DFT results

rhombohedral Hf3Zr5N8 (01-12) surface [R-3m] by DFT (r2SCAN) (remark: on the HfZr3N4 side of (01−12), next to Zr) → Ea(H2* dissociation, r2SCAN) 0.48 eV, ΔE‡_diss from H2(g) (r²SCAN) 0.294 eV, r2SCAN TS energy for H2 dissociation relative to the gas-phase molecule and clean surface 0.29 eV